Computed values

lead metastannate/strontium stannate heterojunction, (001) orientation, at the in-plane lattice constant of Ba₀.₅Pb₀.₅Hf₀.₇₅Ti₀.₂₅O₃
functional: a dielectric-dependent hybrid + SOC
remark: this method failed a lab check: barrier for electrons
conduction band offset (SrSnO₃ relative to PbSnO₃): -0.0502 eV

InₓGa₁₋ₓAs (x = 0.125)/GaAs₁₋ₓPₓ (x = 0.125) heterojunction, (001) orientation, at the in-plane lattice constant of GaAs
functional: HSE06 + SOC
conduction band offset (GaAs₀.₈₇₅P₀.₁₂₅ relative to In₀.₁₂₅Ga₀.₈₇₅As): 0.215 eV
valence band offset (In₀.₁₂₅Ga₀.₈₇₅As relative to GaAs₀.₈₇₅P₀.₁₂₅): 0.0965 eV
calculated Eg(In₀.₁₂₅Ga₀.₈₇₅As): 1.09 eV
calculated Eg(GaAs₀.₈₇₅P₀.₁₂₅): 1.40 eV

InₓGa₁₋ₓAs (x = 0.4375)/Al₀.₂₅Ga₀.₇₅As₀.₆₂₅Sb₀.₃₇₅ heterojunction, (001) orientation, at the in-plane lattice constant of GaAs
functional: HSE06 + SOC
conduction band offset (Al₀.₂₅Ga₀.₇₅As₀.₆₂₅Sb₀.₃₇₅ relative to In₀.₄₃₇₅Ga₀.₅₆₂₅As): 0.664 eV
valence band offset (In₀.₄₃₇₅Ga₀.₅₆₂₅As relative to Al₀.₂₅Ga₀.₇₅As₀.₆₂₅Sb₀.₃₇₅): -0.269 eV
calculated Eg(In₀.₄₃₇₅Ga₀.₅₆₂₅As): 0.784 eV
calculated Eg(Al₀.₂₅Ga₀.₇₅As₀.₆₂₅Sb₀.₃₇₅): 1.18 eV

InₓGa₁₋ₓAs (x = 0.75)/GaAs₁₋ₓSbₓ (x = 0.9375) heterojunction, (001) orientation, at the in-plane lattice constant of InP
functional: HSE06 + SOC
conduction band offset (GaAs₀.₀₆₂₅Sb₀.₉₃₇₅ relative to In₀.₇₅Ga₀.₂₅As): 0.958 eV
valence band offset (In₀.₇₅Ga₀.₂₅As relative to GaAs₀.₀₆₂₅Sb₀.₉₃₇₅): -0.718 eV
calculated Eg(In₀.₇₅Ga₀.₂₅As): 0.448 eV
calculated Eg(GaAs₀.₀₆₂₅Sb₀.₉₃₇₅): 0.688 eV